crystal; space group; theory; remark; mixing energy relative to AcZn2PN4 and AcZn2PAs4 in the I-42m structure [meV/atom]
AcZn2PAs3N; Cm; PBEsol; doubtful: the cell and its end members may not have kept one structure; 54.14
AcZn2PAsN3; Cm; PET-OMat-S (machine-learned potential); doubtful: the cell and its end members may not have kept one structure; 42.67